Calculated properties

formula  system  functional  Zn–Zn distance [angstrom]  shortest zinc–bromine distance [angstrom]
gaseous [(ZnBr2)2]⁺  doublet, cation of: zinc dibromide dimer  ωB97X-D3(BJ)  3.051  2.209